compound & symmetry & system & theory & remark & result \\
\hline
gaseous Ru(O2CH)3⁺ & - & triplet, cation of: tris(formato)ruthenium & PBE0-D3(BJ)//ωB97X-D3(BJ) & - & S–T gap E_singlet − E_triplet (without ZPVE) 0.33 eV \\
extra Ru atom in organosilicate glass (SiCOH) with one methyl group to three Si & - & charge -1, mean over cells' lowest sites & r²SCAN & this method missed its lab check; the glass is a bond-switching model & separation of the ruthenium atom from its closest neighbor 1.73 Å \\
hafnium zirconium oxide HfZrO4 & Pc & Ga replacing Hf (GaHf), polar orthorhombic phase, Hf and Zr in alternate (001) planes, charge -2, spin 1/2, about C1 symmetry, nucleus: Zr with 7 O at 2.01 to 2.29 Å, 3.46 Å from the atom with the most spin & r2SCAN on HSE06 geometries & this charge is never the stable one & ⁹¹Zr nuclear quadrupole coupling constant (NQCC) -23.7 MHz; Voronoi spin population of the atom 0.006 electrons \\
a-InGaZnO4 model prepared by cooling at 3 K/ps & - & Zn atom (bonded to 4 O at 1.90 to 2.06 Å), defect-free, quenched sample 5 & r²SCAN & such values missed their lab check; a learned potential made the glass & ⁶⁷Zn NMR quadrupolar coupling parameter C_Q -17.1 MHz; asymmetry ηQ of the quadrupole coupling tensor 0.82 \\